Computed values

2H-MoTe2, Ni_i defect
functional: HSE
remark: a lower state may be missing; this method missed its lab check
highest stable charge state: 1 e

Cu2O (copper oxide) (Pn-3m), Pb_Cu defect
functional: HSE
highest stable charge state: 1 e
lowest stable charge state: 0.00 e